Calculated properties

L21 AlCo₂Fe, Al-site As (As_Al), 1/8 substitution | HISS | mean density of states in a window of roughly ±0.4 eV centred on EF: 0.269 states/eV per atom | spin polarization near the Fermi level: -6.90 % | net spin magnetization integrated over the cell: 42.09 Bohr magnetons | largest on-site spin moment: 3.260 Bohr magnetons
PtTe (space group P6₃/mmc, #194), Pt-site Sb (Sb_Pt), 1/16 substitution | r²SCAN | cell parameter a: 4.274 Å | length of lattice vector c: 5.677 Å | average distance from the dopant site to its 8 nearest neighbors: 2.993 Å | ΔV_atom/V_atom: 2.633 %
AlCaPt (space group P4/nmm, #129), (100) facet, 10.5 Å thick | HSE | mean density of states in a window of roughly ±0.2 eV centred on EF: 0.315 states/eV per atom
Ag₃Au₃In₂ (space group P3m1, #156), (112̄0) facet, 7.4 Å thick | HLE17 | mean density of states in a window of roughly ±0.2 eV centred on EF: 0.309 states/eV per atom